Simulation summary

* 2H-aluminum nitride, nearest-neighbor C_N–Si_Al pair, in its lowest form at each charge: hybrid DFT (HSE06) (remark: the pair may not be bound; a charge isn't stable at this strain; not checked against measurements) thermodynamic transition level ε(+2/+1) relative to the valence band maximum under +2% biaxial strain in the (001) plane -0.080 eV